Calculated properties

[r2SCAN+rVV10] Fm-3m PtSn2(110) on P-4m2 HgCdTe2(100) [zincblende (110)]: shortest interfacial contact distance = 2.76 Å, interface dipole = -0.10 eV
[r2SCAN+rVV10 with HSE06 band edges] Ti3B4(001) (Immm)/Ca2Ge(100) (Pnma) Schottky contact (remark: this method failed a lab check: a barrier's change between two metals on one substrate): electron barrier height = 0.21 eV, hole barrier height = 0.48 eV
[r2SCAN+rVV10] AlSb(100) (F-43m)/InAs(100) (F-43m) heterostructure, fit 3 (remark: this method missed its lab check): conduction-band edge of the film above that of the substrate = 1.46 eV [experiment: the interface of AlSb with InAs: conduction band offset = 1.35 eV (AlSb's edge is the higher, 300 K)]
[r2SCAN+rVV10 with HSE06 band edges] P63/mcm Hf5Si3(10-10) on Ia-3 Dy2O3(110) (remark: this method failed a lab check: a barrier's change between two metals on one substrate; 4f levels left out): electron barrier height = 0.71 eV, hole barrier height = 4.79 eV
[r2SCAN+rVV10 with HSE06 band edges] I-42d AgInS2(101) on P-4m2 InGaSb2(100) [zincblende (110)]: valence-band edge of the film above that of the substrate = -1.15 eV, conduction-band edge of the film above that of the substrate = 0.19 eV
[HSE06 with spin–orbit coupling] Ga0.875Al0.125P/Ga0.75Al0.25As heterostructure, strained to AlP (001): conduction-band edge of the second layer above that of the first layer = 0.037 eV, valence-band edge of the first layer above that of the second layer = -0.604 eV, computed bandgap of the first layer = 2.181 eV, computed bandgap of the second layer = 1.614 eV
[r²SCAN] β-Ga2O3(-201) contacted by Pt: interfacial energy = 2.10 J/m2
[r2SCAN+rVV10 with HSE06 band edges] Ge(100) (Fd-3m)/TbNiSb(100) (F-43m) heterostructure (remark: 4f levels left out): valence-band edge of the film above that of the substrate = 0.17 eV, conduction-band edge of the film above that of the substrate = 0.40 eV